First-principles data

With DFT-PBEsol, we obtain for TaPd₂ (space group Immm, no. 71) (uniaxial [001] strain of -1.5%) a density of states within about 0.2 eV of the Fermi level of 0.587 states/eV per atom, a mean Fermi velocity of 5.336 10⁵ m/s, an energy relative to the unstrained cell of 2.937 meV/atom and a uniaxial stress, positive in tension of -4.248 GPa.

Calculations on HfNb₂C₂ (space group Immm, no. 71) with DFT-r2SCAN yield a density of states within about 0.2 eV of the Fermi level of 0.286 states/eV per atom.

With WC, we obtain for Zr₂MoRh (space group P4/mmm, no. 123) (lattice fixed to that of Zr₂MoAg) a density of states within about 0.2 eV of the Fermi level of 0.901 states/eV per atom and a mean Fermi velocity of 3.119 10⁵ m/s.

Calculations on SnMoTe₄ (space group P6̄m2, no. 187) with DFT-HSE06 yield a density of states within about 0.2 eV of the Fermi level of 0.283 states/eV per atom.

Calculations on CaPdP (space group P6₃/mmc, no. 194) with rev-vdW-DF2 yield a density of states within about 0.2 eV of the Fermi level of 0.644 states/eV per atom.

With optB86b-vdW, we obtain for Pt₂CuAu (space group I4/mmm, no. 139) (lattice fixed to that of Pt₂CuZn) a density of states within about 0.2 eV of the Fermi level of 1.023 states/eV per atom and a mean Fermi velocity of 3.397 10⁵ m/s.

With GFN1-xTB (tight binding), we obtain for WC-type ZrS ((101̄0) in-plane biaxial strain of -1%) a density of states within about 0.2 eV of the Fermi level of 1.377 states/eV per atom, a mean Fermi velocity of 0.631 10⁵ m/s, an energy relative to the unstrained cell of 1.498 meV/atom and a mean in-plane stress, positive in tension of -1.319 GPa.

Calculations on Zr₄CdSiC₂ (space group P6̄m2, no. 187) with SCAN+rVV10 yield a density of states within about 0.2 eV of the Fermi level of 0.457 states/eV per atom.

Calculations on TaAu₃ (space group P4/nmm, no. 129) with DFT-r2SCAN yield a density of states within about 0.2 eV of the Fermi level of 0.612 states/eV per atom.

With vdW-DF3-opt1, we obtain for MgNi₃B (space group Pm3̄m, no. 221) a density of states within about 0.2 eV of the Fermi level of 0.739 states/eV per atom.

Calculations on Nb2AlC (space group R3m) with r²SCAN+SOC yield a density of states within about 0.2 eV of the Fermi level of 0.367 states/eV per atom and a mean Fermi velocity of 5.159 10⁵ m/s.

With DFT-r2SCAN, we obtain for PdAl2 (space group I4/mmm) a density of states within about 0.2 eV of the Fermi level of 0.212 states/eV per atom, a mean Fermi velocity of 10.09 10⁵ m/s and an energy relative to the Fm-3m structure of 42.44 meV/atom.